Formula; Symmetry; System; Functional; Ionization potential [eV]
Sn5SSe4; C2/m; (100) surface, 12.1 Å film; HLE16; 6.04